H4PbNCl3 in R3, +3.38% shear strain between [1-100] and [0001] | DFT (r2SCAN) (remark: without LO-TO splitting) | highest-frequency Γ mode without LO–TO splitting: 3413 1/cm